Compound & Symmetry & System & Functional & Remark & Result \\
\hline
pentatitanium trisilicide & P6$_{3}$/mcm & B interstitial migration, fastest direction: [001], at 1 bar B$_{2}$H$_{6}$ and 1 bar H$_{2}$, dilute limit, compound formation neglected & RPBE + harmonic transition-state theory on rescaled r2SCAN geometries and vibrations & not checked against measurements; beyond the dilute limit, so only a formal value & base-10 logarithm of the permeability in atoms per meter per second at 100 °C 4.9; base-10 logarithm of the permeability in atoms per meter per second at 400 °C 15.0; base-10 logarithm of the permeability in atoms per meter per second at 800 °C 19.8 \\
antipolar Pbca-ZrO$_{2}$ with 6.25% of the host cations replaced by scandium and 3.12% by tungsten & - & fully relaxed, single Zr$_{29}$Sc$_{2}$WO$_{64}$ SQS & r2SCAN meta-GGA & not checked against measurements & shortest axis of the pseudocubic unit cell 5.034 Å; median of the three pseudocubic lattice parameters 5.090 Å; longest pseudocubic axis 5.258 Å \\
Ta$_{2}$AlC & P6$_{3}$/mmc & vanadium at the Ta position & optB86b-vdW on r2SCAN geometries & not checked against measurements & solution energy of V relative to bulk V and bulk Ta 0.19 eV \\
MgO & Fm-3m & B on Mg's site next to a vacancy of O, charge 0, Cs symmetry & RPBE at r2SCAN's lattice & - & ⟨d(B–O)⟩ over 2 O neighbors of the defect B 1.524 Å \\